Within PBE, tetragonal ordered Cd0.5Zn0.5O (P-4m2) (ε_[100] = +1.5%, uniaxial) is found to have a strain energy of 0.692 meV atom⁻¹.
trigonal AlSc2N3 (P-3m1) was studied in rVV10, where its V/N equals 11 Å3/atom.